First-principles data

Compound & Space group & Case & Functional & Result \\
\hline
TlNpSnCl6 & P-31c & 119Sn Mössbauer spectrum & r²SCAN & isomer shift against CaSnO3 or SnO2 (Sn) 4.38 mm/s; quadrupole splitting (Sn) -0.18 mm/s; field gradient Vzz (Sn) 2.11 ×10²¹ V/m²; field gradient's asymmetry (Sn) 0.00 \\
rhombohedral Co₃InSnS₂ (cobalt indium tin sulfide) & R3̄m & 119Sn Mössbauer spectrum & r²SCAN & isomer shift against CaSnO3 or SnO2 (Sn) 2.08 mm/s; quadrupole splitting (Sn) -3.52 mm/s; field gradient Vzz (Sn) 42.5 ×10²¹ V/m²; field gradient's asymmetry (Sn) 0.00 \\
tetragonal Co-Ir-Sn compound CoIrSn₄ & P4/mmm & 119Sn Mössbauer spectrum & r²SCAN & isomer shift against CaSnO3 or SnO2 (Sn) 1.74 mm/s; quadrupole splitting (Sn) -0.23 mm/s; field gradient Vzz (Sn) 2.64 ×10²¹ V/m²; field gradient's asymmetry (Sn) 0.63 \\
ZnSnF6 & P-31c & 119Sn Mössbauer spectrum & r²SCAN & isomer shift against CaSnO3 or SnO2 (Sn) -0.33 mm/s; quadrupole splitting (Sn) 0.13 mm/s; field gradient Vzz (Sn) -1.54 ×10²¹ V/m²; field gradient's asymmetry (Sn) 0.00 \\
tetragonal La-Mg-Sn compound LaMg₆Sn₂ & P4/mmm & 119Sn Mössbauer spectrum & r²SCAN & isomer shift against CaSnO3 or SnO2 (Sn) 1.98 mm/s; quadrupole splitting (Sn) -1.25 mm/s; field gradient Vzz (Sn) 15.1 ×10²¹ V/m²; field gradient's asymmetry (Sn) 0.00 \\
monoclinic CoSnP₂O₈ & P2₁/m & 119Sn Mössbauer spectrum & r²SCAN & isomer shift against CaSnO3 or SnO2 (Sn) -0.06 mm/s; quadrupole splitting (Sn) -0.75 mm/s; field gradient Vzz (Sn) 8.23 ×10²¹ V/m²; field gradient's asymmetry (Sn) 0.80 \\
Tl2SnBr6 & I4/m & 119Sn Mössbauer spectrum & r2SCAN+rVV10 & isomer shift against CaSnO3 or SnO2 (Sn) 1.05 mm/s; quadrupole splitting (Sn) -0.16 mm/s; field gradient Vzz (Sn) 1.96 ×10²¹ V/m²; field gradient's asymmetry (Sn) 0.00 \\
monoclinic K-Sn-Bi compound K₅SnBi₃ & P2₁/c & 119Sn Mössbauer spectrum & r2SCAN+rVV10 & isomer shift against CaSnO3 or SnO2 (Sn) 1.99 mm/s; quadrupole splitting (Sn) 0.44 mm/s; field gradient Vzz (Sn) -5.03 ×10²¹ V/m²; field gradient's asymmetry (Sn) 0.54 \\
GaSn2Ge & I-42d & 119Sn Mössbauer spectrum & r²SCAN & isomer shift against CaSnO3 or SnO2 (Sn) 2.06 mm/s; quadrupole splitting (Sn) -0.39 mm/s; field gradient Vzz (Sn) 4.53 ×10²¹ V/m²; field gradient's asymmetry (Sn) 0.44 \\
CsScSnI6 & P312 & 119Sn Mössbauer spectrum & r2SCAN+rVV10 & isomer shift against CaSnO3 or SnO2 (Sn) 4.00 mm/s; quadrupole splitting (Sn) 0.00 mm/s; field gradient Vzz (Sn) 0.039 ×10²¹ V/m²; field gradient's asymmetry (Sn) 0.00 \\
Mg2Ni3Sn & P63/mmc & 119Sn Mössbauer spectrum & r²SCAN & isomer shift against CaSnO3 or SnO2 (Sn) 1.65 mm/s; quadrupole splitting (Sn) 1.21 mm/s; field gradient Vzz (Sn) -14.6 ×10²¹ V/m²; field gradient's asymmetry (Sn) 0.00 \\
rhombohedral Ca-Pd-Cu-Sn compound CaPd₄CuSn₂ & R3̄m & 119Sn Mössbauer spectrum & r²SCAN & isomer shift against CaSnO3 or SnO2 (Sn) 1.60 mm/s; quadrupole splitting (Sn) -0.83 mm/s; field gradient Vzz (Sn) 9.99 ×10²¹ V/m²; field gradient's asymmetry (Sn) 0.00 \\
hexagonal Ti-Rh-Sn compound TiRhSn & P6₃/mmc & 119Sn Mössbauer spectrum & r²SCAN & isomer shift against CaSnO3 or SnO2 (Sn) 1.46 mm/s; quadrupole splitting (Sn) -1.15 mm/s; field gradient Vzz (Sn) 13.8 ×10²¹ V/m²; field gradient's asymmetry (Sn) 0.00 \\
monoclinic SnRuS (tin ruthenium sulfide) & P2₁/c & 119Sn Mössbauer spectrum & r²SCAN & isomer shift against CaSnO3 or SnO2 (Sn) 2.28 mm/s; quadrupole splitting (Sn) -2.48 mm/s; field gradient Vzz (Sn) 29.6 ×10²¹ V/m²; field gradient's asymmetry (Sn) 0.25 \\
orthorhombic Ni-Ir-Sn compound Ni₁₄IrSn & Amm2 & 119Sn Mössbauer spectrum & r²SCAN & isomer shift against CaSnO3 or SnO2 (Sn) 1.30 mm/s; quadrupole splitting (Sn) 0.88 mm/s; field gradient Vzz (Sn) -10.2 ×10²¹ V/m²; field gradient's asymmetry (Sn) 0.50 \\
monoclinic Pd-Au-Sn compound Pd₃AuSn & C2/c & 119Sn Mössbauer spectrum & r²SCAN & isomer shift against CaSnO3 or SnO2 (Sn) 1.56 mm/s; quadrupole splitting (Sn) 0.50 mm/s; field gradient Vzz (Sn) 5.22 ×10²¹ V/m²; field gradient's asymmetry (Sn) 0.99 \\
monoclinic Hf₄SnSb₇ (hafnium tin antimonide) & Pm & 119Sn Mössbauer spectrum & r²SCAN & isomer shift against CaSnO3 or SnO2 (Sn) 2.06 mm/s; quadrupole splitting (Sn) 2.25 mm/s; field gradient Vzz (Sn) -27.1 ×10²¹ V/m²; field gradient's asymmetry (Sn) 0.02 \\
CaZnSnAs2 & Cmc21 & 119Sn Mössbauer spectrum & r²SCAN & isomer shift against CaSnO3 or SnO2 (Sn) 2.75 mm/s; quadrupole splitting (Sn) 1.26 mm/s; field gradient Vzz (Sn) -15.1 ×10²¹ V/m²; field gradient's asymmetry (Sn) 0.06 \\
triclinic Ga-Al-Sn compound Ga₄Al₂Sn & P1̄ & 119Sn Mössbauer spectrum & r²SCAN & isomer shift against CaSnO3 or SnO2 (Sn) 2.82 mm/s; quadrupole splitting (Sn) -0.89 mm/s; field gradient Vzz (Sn) 10.2 ×10²¹ V/m²; field gradient's asymmetry (Sn) 0.54 \\
α-SnPbF₄ & - & 119Sn Mössbauer spectrum & r2SCAN+rVV10 & isomer shift against CaSnO3 or SnO2 (Sn) 3.19 mm/s; quadrupole splitting (Sn) 2.05 mm/s; field gradient Vzz (Sn) -24.8 ×10²¹ V/m²; field gradient's asymmetry (Sn) 0.00 \\
SrCaZn2Sn2 & P-3m1 & 119Sn Mössbauer spectrum & r²SCAN & isomer shift against CaSnO3 or SnO2 (Sn) 1.73 mm/s; quadrupole splitting (Sn) 0.36 mm/s; field gradient Vzz (Sn) -4.30 ×10²¹ V/m²; field gradient's asymmetry (Sn) 0.00 \\
trigonal Zn₂SnF₆ (zinc tin fluoride) & P3̄1m & 119Sn Mössbauer spectrum & r²SCAN & isomer shift against CaSnO3 or SnO2 (Sn) 4.59 mm/s; quadrupole splitting (Sn) 0.13 mm/s; field gradient Vzz (Sn) -1.56 ×10²¹ V/m²; field gradient's asymmetry (Sn) 0.00 \\
orthorhombic K-Zn-Sn compound K₂ZnSn & Cmcm & 119Sn Mössbauer spectrum & r²SCAN & isomer shift against CaSnO3 or SnO2 (Sn) 1.98 mm/s; quadrupole splitting (Sn) -0.17 mm/s; field gradient Vzz (Sn) 1.75 ×10²¹ V/m²; field gradient's asymmetry (Sn) 0.97 \\
cubic U-Pt-Sn compound U₃Pt₃Sn₄ & I4̄3d & 119Sn Mössbauer spectrum & r²SCAN & isomer shift against CaSnO3 or SnO2 (Sn) 1.89 mm/s \\
orthorhombic SnK₄Te₂Se₂ & Pnma & 119Sn Mössbauer spectrum & r2SCAN+rVV10 & isomer shift against CaSnO3 or SnO2 (Sn) 1.57 mm/s; quadrupole splitting (Sn) 0.61 mm/s; field gradient Vzz (Sn) -6.93 ×10²¹ V/m²; field gradient's asymmetry (Sn) 0.59 \\
BaAg2SnGe & I4mm & 119Sn Mössbauer spectrum & r²SCAN & isomer shift against CaSnO3 or SnO2 (Sn) 2.01 mm/s; quadrupole splitting (Sn) -0.54 mm/s; field gradient Vzz (Sn) 6.47 ×10²¹ V/m²; field gradient's asymmetry (Sn) 0.00 \\
orthorhombic Mg-Ga-Sn compound Mg₆Ga₅Sn & Cmmm & 119Sn Mössbauer spectrum & r²SCAN & isomer shift against CaSnO3 or SnO2 (Sn) 2.24 mm/s; quadrupole splitting (Sn) 0.68 mm/s; field gradient Vzz (Sn) -8.12 ×10²¹ V/m²; field gradient's asymmetry (Sn) 0.28 \\
Cu3SnSe3S & Cm & 119Sn Mössbauer spectrum & r²SCAN & isomer shift against CaSnO3 or SnO2 (Sn) 1.88 mm/s; quadrupole splitting (Sn) -0.10 mm/s; field gradient Vzz (Sn) 1.17 ×10²¹ V/m²; field gradient's asymmetry (Sn) 0.17 \\
cubic Ba-Pd-Sn compound BaPd₄Sn₁₂ & Im3̄ & 119Sn Mössbauer spectrum & r²SCAN & isomer shift against CaSnO3 or SnO2 (Sn) 2.27 mm/s; quadrupole splitting (Sn) -0.90 mm/s; field gradient Vzz (Sn) 10.8 ×10²¹ V/m²; field gradient's asymmetry (Sn) 0.26 \\
rhombohedral Ba₂Pd₆SnB (barium palladium tin boride) & R3̄m & 119Sn Mössbauer spectrum & r²SCAN & isomer shift against CaSnO3 or SnO2 (Sn) 1.70 mm/s; quadrupole splitting (Sn) 1.56 mm/s; field gradient Vzz (Sn) -18.8 ×10²¹ V/m²; field gradient's asymmetry (Sn) 0.00 \\
orthorhombic TbSnGe (terbium tin germanide) & Cmcm & 119Sn Mössbauer spectrum & r²SCAN & isomer shift against CaSnO3 or SnO2 (Sn) 2.08 mm/s; quadrupole splitting (Sn) 1.51 mm/s; field gradient Vzz (Sn) -18.1 ×10²¹ V/m²; field gradient's asymmetry (Sn) 0.16 \\
hexagonal Y-Sc-Zn-Sn compound YScZn₂Sn₂ & P6₃/mmc & 119Sn Mössbauer spectrum & r²SCAN & isomer shift against CaSnO3 or SnO2 (Sn) 1.71 mm/s; quadrupole splitting (Sn) 0.14 mm/s; field gradient Vzz (Sn) -1.70 ×10²¹ V/m²; field gradient's asymmetry (Sn) 0.00 \\